First-principles data

With DFT (r2SCAN), we obtain for Ca2ZnGa3 in Cm, #8 an electronic DOS at the Fermi energy of 0.31 per eV per atom.